We ran r2SCAN+U on tetragonal K2FeF6 (space group No. 139) (remark: the magnetic order is undecided) and found that its largest atomic moment is 3.28 μB, its magnetisation is 0.34 T and its lead of parallel spins over the best other order is 0.5 meV per magnetic atom.
When cubic ordered Zr0.75Ti0.25 (space group No. 221) is calculated with r2SCAN meta-GGA, the largest atomic moment is 0.94 μB, the magnetisation is 0.00 T, the size of the spin polarisation at Fermi level is 0.00 % and the lead of parallel spins over the best other order is -19 meV per magnetic atom.
When triclinic CuNbO3F (space group No. 2) is calculated with r2SCAN+rVV10, the largest atomic moment is 0.69 μB, the magnetisation is 0.00 T and the lead of parallel spins over the best other order is -3 meV per magnetic atom.
We ran r2SCAN meta-GGA on orthorhombic CaThMn4Ge4 (space group No. 65) and found that its largest atomic moment is 3.61 μB, its magnetisation is 0.00 T, its size of the spin polarisation at Fermi level is 0.00 % and its lead of parallel spins over the best other order is -109 meV per magnetic atom.